{"formula": "Co₄Pd", "sg": "P-3m1, No. 164", "xc": "r2SCAN", "lowest optical phonon at the zone centre (negative if imaginary) [cm⁻¹]": 37.65}
{"formula": "TiMo₃Se₈", "sg": "P-6m2, No. 187", "case": "neutral Hᵢ, supercell size: 36 atoms, reference: pure elements", "xc": "r2SCAN+D3(BJ)", "formation energy [eV]": 0.0}